| Crystal | Space group | Case | Functional | Remark | Surface energy [J/m2] |
|---|---|---|---|---|---|
| Ca$_{3}$Pb$_{2}$Ga$_{2}$SiO$_{12}$ | I4$_{1}$/acd | (101) facet | DFT-r2SCAN | - | 1.45 |
| Ag$_{2}$SbSe$_{3}$ | Pnma | (102) facet | r2SCAN+rVV10 | - | 0.51 |
| NbSiO$_{4}$ | I4$_{1}$/amd | (310) facet | DFT-r2SCAN | - | 1.04 |
| Sr$_{2}$NiTaO$_{6}$ | I4/m | (103) facet | DFT-r2SCAN | - | 1.22 |
| Cu3In2GaSe6 | C2 | (20-1) surface | DFT-r2SCAN | - | 0.41 |
| Ti3TlN(041) slab | Cmcm | - | DFT-r2SCAN | - | 1.89 |
| DyFe4Be(20-23) slab | P6/mmm | - | DFT-r2SCAN | - | 2.14 |
| 1T-VCl$_{2}$ | - | (0001) facet | r2SCAN+rVV10 | - | 0.12 |
| α-Zn$_{3}$V$_{2}$O$_{8}$ | - | (131) facet | r2SCAN+rVV10 | - | 0.91 |
| Cu$_{3}$TeS$_{2}$ | C2/m | (201) facet | DFT-r2SCAN | - | 0.29 |
| SrLaFeRuO$_{6}$ | Pc | (100) facet | DFT-r2SCAN | may be polar | 1.39 |
| Sr$_{2}$Ca(BO$_{3}$)$_{2}$ | C2/c | (11$\bar{1}$) facet | DFT-r2SCAN | - | 0.85 |
| CrAs | P6$_{3}$/mmc | (10$\bar{1}$2) facet | DFT-r2SCAN | - | 1.21 |
| Sc$_{5}$O$_{7}$ | C2/m | (10$\bar{1}$) facet | DFT-r2SCAN | - | 1.01 |
| Ba$_{3}$LaO$_{4}$ | C2/m | (31$\bar{1}$) facet | r2SCAN+rVV10 | - | 0.59 |
| GeI$_{2}$ | R$\bar{3}$m | (01$\bar{1}$8) facet | r2SCAN+rVV10 | - | 0.22 |
| WSi | P4/nmm | (001) facet | DFT-r2SCAN | - | 2.51 |
| Ni$_{5}$GeO$_{4}$(BO$_{3}$)$_{2}$ | Pmc2$_{1}$ | (100) facet | r2SCAN+U | - | 1.15 |
| La$_{4}$S$_{3}$ | Cmmm | (130) facet | DFT-r2SCAN | - | 0.93 |
| Ta$_{2}$Fe$_{3}$Ge | R$\bar{3}$m | (11$\bar{2}$0) facet | DFT-r2SCAN | - | 2.57 |
| CaBi$_{2}$Te$_{4}$ | R$\bar{3}$m | (0001) facet | DFT-r2SCAN | - | 0.04 |
| Ca$_{5}$Ag$_{2}$Bi | I4/mcm | (112) facet | DFT-r2SCAN | - | 0.62 |
| Sc3SbTe2 | Immm | (103) surface | DFT-r2SCAN | - | 0.44 |
| L10 TiGa | P4/mmm | (211) facet | DFT-r2SCAN | - | 1.79 |